Compound, Space group, Functional, Result, expt.
hcp Ni, P63/mmc, PET-OMat-S (machine-learned potential), incompressibility 204 GPa, Ni (Fm-3m): bulk modulus = 177 GPa (298 K)
hexagonal MgTaInC, "P-6m2, no. 187", DFT-r2SCAN, formation energy -0.19 eV/atom, -